{"formula": "PbZn4SeTe4", "sg": "I4/mmm", "xc": "HSE06 hybrid DFT", "theoretical electronic band gap [eV]": 0.0}
{"formula": "K2PdSe2", "sg": "Immm", "xc": "HSE06@PBE", "theoretical electronic band gap [eV]": 1.5}
{"formula": "Cs2Sr2SbAs", "sg": "P4mm", "xc": "DFT (PBEsol)", "remark": "doubtful", "average ε∞": 6.415, "mean κ_lat (T = 300 K) [W m-1 K-1]": 0.645, "in-plane (⊥ c) lattice thermal conductivity at 300 K [W m-1 K-1]": 0.748, "lattice thermal conductivity parallel to c (300 K) [W m-1 K-1]": 0.439, "κl,avg (300 K, no isotope scattering) [W m-1 K-1]": 0.646, "orientationally averaged refractive index in the long-wavelength limit": 2.533}
{"formula": "Cd2MgHg2ZnS6", "sg": "Cm", "case": "-1% biaxial strain in the (001) plane", "xc": "PET-OMAD-S (machine-learned potential)", "atomic volume [Å³/atom]": 23}
{"formula": "MnNi", "sg": "Pmma", "case": "constrained to the MnPt lattice", "xc": "DFT-LDA", "total magnetic moment per atom [Bohr magnetons per atom]": 0.0}
{"formula": "V2CGa", "sg": "R-3m", "xc": "SevenNet-0 (machine-learned potential)", "remark": "without LO-TO splitting", "highest optical phonon frequency at Γ [cm-1]": 506}
{"formula": "Al2NP", "sg": "P3m1", "case": "-0.5% biaxial strain in the (0001) plane", "xc": "vdW-DF2", "total energy per atom referenced to zero strain [meV per atom]": 0.572, "half-trace of the in-plane stress tensor (compression negative) [GPa]": -1.097}
{"formula": "kawazulite (Bi2Te2Se)", "case": "uniaxial strain ε = +1.5% along [1-100]", "xc": "r2SCAN+D3(BJ)", "cell length a [Å]": 4.347, "unit-cell parameter c [Å]": 30.63, "calculated density [g cm⁻³]": 7.543, "average nearest-neighbor distance [Å]": 3.054, "smallest first-neighbour distance of tellurium [Å]": 3.043, "maximum first-shell bond length around tellurium [Å]": 3.051, "lab value": "unstrained Bi2Te2Se (R-3m): a = 4.28, c = 29.86 Å; unstrained Bi2Te2Se (kawazulite, R-3m): density = 8.08 g/cm³ (calculated from X-ray cell)"}
{"formula": "Ba2SnPbO6", "sg": "R3", "xc": "DFT-LDA", "remark": "doubtful: it includes the strain energy of another functional's geometry", "alloy formation enthalpy from the R-3 parent compounds BaSnO3 and BaPbO3 [meV per atom]": 1.405}
{"formula": "Cu2HgPbS4", "sg": "I-42m", "case": "biaxially strained by +2% in the (001) plane, cell otherwise fixed", "xc": "DFT (PBEsol)", "remark": "without LO-TO splitting", "highest optical phonon frequency at Γ [cm-1]": 277}
{"formula": "AlB2-type zirconium boride", "case": "uniaxial strain ε = -2.4% along [1-100]", "xc": "HSE06 hybrid DFT", "lowest zone-center optical phonon frequency (negative if imaginary) [cm-1]": 464.6}
{"formula": "ZrTiMoPd", "sg": "F-43m", "xc": "DFT (PBEsol)", "electronic DOS in a window of about ±0.2 eV centered on the Fermi energy [states/eV per atom]": 0.493, "Fermi velocity averaged over the Fermi surface [10⁵ m/s]": 3.740, "Hill shear modulus [GPa]": 70.28, "E_VRH [GPa]": 185.9, "elastic stiffness constant C11 [GPa]": 279.9, "elastic stiffness constant C12 [GPa]": 122.1}
{"formula": "Mg2SbAsO6", "sg": "Cmcm", "xc": "DFT-LDA", "electron band mass [m_e]": 0.81}
{"formula": "MgSc2Se", "sg": "R-3m", "xc": "MACE-MPA-0 (machine-learned potential)", "elastic stiffness constant C44 [GPa]": 33.84, "Poisson's ratio νH in the Hill approximation": 0.285, "polycrystalline longitudinal sound velocity [km s⁻¹]": 4.994, "S-wave velocity of the polycrystalline material [km s⁻¹]": 2.739, "Debye temperature (elastic) [K]": 320.2}
{"formula": "ScNi2P2", "sg": "P-3m1", "xc": "PET-OMat-S (machine-learned potential)", "lowest zone-center optical phonon frequency (negative if imaginary) [cm-1]": 127.2}
{"formula": "HfNb3", "sg": "P4/mmm", "xc": "HSE06 hybrid DFT", "elastic stiffness constant C13 [GPa]": 133.9, "elastic stiffness constant C33 [GPa]": 196.6, "elastic stiffness constant C44 [GPa]": 23.49, "Poisson's ratio νH in the Hill approximation": 0.413, "polycrystalline longitudinal sound velocity [km s⁻¹]": 4.393, "S-wave velocity of the polycrystalline material [km s⁻¹]": 1.689}
{"formula": "Hg2CdSeTe2", "sg": "Imm2", "case": "at 3 GPa", "xc": "PBEsol+D3(BJ)", "atomic volume [Å³/atom]": 30}
{"formula": "TaTiN2", "sg": "Pmma", "case": "constrained to the TaMoN2 lattice", "xc": "mBEEF", "electronic DOS in a window of about ±0.2 eV centered on the Fermi energy [states/eV per atom]": 0.435}
{"formula": "ScGeSbTe4", "sg": "R3m", "case": "-1.5% (0001) biaxial strain", "xc": "rVV10", "remark": "without LO-TO splitting", "highest optical phonon frequency at Γ [cm-1]": 232}
{"formula": "Cs2Y2S3Te", "sg": "P3m1", "case": "biaxially strained by -4.5% in the (0001) plane, cell otherwise fixed", "xc": "DFT (PBEsol)", "theoretical electronic band gap [eV]": 0.2}
{"formula": "Cs2NaGaBr6", "sg": "Fm-3m", "xc": "DFT (PBEsol)", "atomic volume [Å³/atom]": 32}
{"formula": "MgBi2S6", "sg": "C2/m", "xc": "DFT (PBEsol)", "lowest zone-center optical phonon frequency (negative if imaginary) [cm-1]": -33.11}
{"formula": "AlBiO3", "sg": "C2/m", "case": "-1% biaxial strain in the (001) plane", "xc": "SevenNet-0 (machine-learned potential)", "total energy per atom referenced to zero strain [meV per atom]": 1.067, "half-trace of the in-plane stress tensor (compression negative) [GPa]": -1.350}
{"formula": "Zr3SSe5", "sg": "P3m1", "xc": "r2SCAN+D3(BJ)", "calculated density [g cm⁻³]": 5.155, "average nearest-neighbor distance [Å]": 2.661, "cell length a [Å]": 3.768, "unit-cell parameter c [Å]": 18.35, "mean bond length between the Zr site and its 6 nearest neighbours [Å]": 2.668}
{"formula": "Sb2ScAlO6", "sg": "R3m", "case": "strained +1.5% in shear between [1-100] and [0001]", "xc": "r2SCAN meta-GGA", "average nearest-neighbor distance [Å]": 1.954, "smallest first-neighbour distance of scandium [Å]": 1.996, "maximum first-shell bond length around scandium [Å]": 2.283}
{"formula": "ZrMoTi2Si4", "sg": "Pm", "xc": "DFT (PBEsol)", "atomic volume [Å³/atom]": 15}
{"formula": "PbGe4C", "sg": "P3m1", "xc": "HSEsol", "bulk modulus B [GPa]": 62}
{"formula": "MgTi2Cr", "sg": "P4/mmm", "xc": "RPA@r2SCAN", "formation energy per atom [eV atom⁻¹]": 0.1}
{"formula": "K2SnGeTe4", "sg": "Fmm2", "xc": "DFT (PBEsol)", "remark": "doubtful: the gap is so narrow that the bands may be inverted", "electron band mass [m_e]": 0.17}
{"formula": "PtZr2S3Se3", "sg": "P3m1", "xc": "vdW-DF3-opt2", "formation energy per atom [eV atom⁻¹]": -1.2}
{"formula": "CdY2SiO6", "sg": "R-3", "xc": "SevenNet-l3i5 (machine-learned potential)", "remark": "without LO-TO splitting", "highest optical phonon frequency at Γ [cm-1]": 692}
{"formula": "LaMgNi2Ga2", "sg": "P-3m1", "case": "at 6 GPa", "xc": "r2SCAN+rVV10", "theoretical electronic band gap [eV]": 0.0}